DFT results

ωB97X-D3(BJ) gives the gas-phase oxidative addition Ir(C2H4)Cp + CH4 → IrH(C2H4)(CH3)Cp a Hirshfeld charge on the Ir in the product of 0.19 e.